Calculated properties

formula	system	theory	remark	quadrupole coupling C_Q of ¹⁷O [MHz]
low-density amorphous InGaZnO4 (5.24 g/cm³)	O atom (bonded to 1 In, 1 Ga and 1 Zn; 2.92 Å from the defect) at interstitial H (charge +1; as a hydroxyl; nearest metals In at 2.6 Å, In at 2.7 Å, Ga at 3.0 Å, Ga at 3.1 Å and Zn at 3.1 Å)	LAK on r2SCAN geometries	such values missed their lab check; a learned potential made the glass	6.07